Ge$_3$Si$_2$ (R-3m, #166), (0001) in-plane biaxial strain of -2.4% by GGA-PBEsol (remark: doubtful: the gap is so narrow that the bands may be crossed or inverted) => calculated lowest direct bandgap 0.874 eV
NaLiNb$_2$O$_6$ (R3, #146), (11-20) in-plane biaxial strain of -0.8% by GGA-PBE => calculated lowest direct bandgap 3.206 eV
Sn2AlTaO6 (P4/mmm), on the lattice of Sn2GaTaO6 by GGA-PBEsol => calculated lowest direct bandgap 1.340 eV
sulfur (S) (P3$_2$21, #154) by HSE => calculated lowest direct bandgap 3.192 eV
K$_2$GeBr$_6$ (Fm-3m, #225) by HSE06@PBE => calculated lowest direct bandgap 1.539 eV
SnSb2Te4, sheet, +2.4% biaxial strain in its plane by r²SCAN => calculated lowest direct bandgap 0.922 eV
HfSSe, 2D sheet by GGA-PBE => calculated lowest direct bandgap 1.628 eV
rutile TiO2 (P42/mnm), +1% biaxial strain in the (001) plane by HSE => calculated lowest direct bandgap 3.388 eV [experiment: unstrained TiO2 (rutile, P42/mnm): smallest direct gap 3.2 eV]
Zn$_2$GaIn$_3$O$_8$ (R-3m, #166), (0001) in-plane biaxial strain of +2.4% by HSE06@PBE => calculated lowest direct bandgap 2.761 eV
barium metasilicate (BaSiO$_3$) (Amm2, #38), (001) in-plane biaxial strain of +2% by PBE0@PBE => calculated lowest direct bandgap 5.725 eV
Sn3GeSi2N8 (Pm), -3.6% biaxial strain in the (001) plane by GGA-PBEsol => calculated lowest direct bandgap 0.981 eV
tetragonal K2SnCl6 (P4/mnc) by HSE06@PBE => calculated lowest direct bandgap 4.066 eV